Simulation summary

ilmenite-type ZnGeO3 in R-3 / AFQMC on cohesion (with the RPA's size correction) / E_coh (AFQMC): 4.55 eV per atom / proportion of the cohesion energy arising from correlation effects: 42.6 %
Cd3Te2Se in P3m1, No. 156 / G0W0 with spin-orbit coupling / calculated band-gap energy: 1.08 eV
Au2Ag5Pd2 in P-1, No. 2 / r2SCAN meta-GGA / net magnetic moment μ: 0.00 Bohr magnetons per atom
POBr2F in P21/c, No. 14 / G₀W₀@r2SCAN (with r2SCAN's spin-orbit coupling added) / calculated lowest direct G₀W₀ quasiparticle gap including SOC: 7.68 eV / calculated G₀W₀+SOC gap difference Eg(direct) − Eg(fundamental): 0.09 eV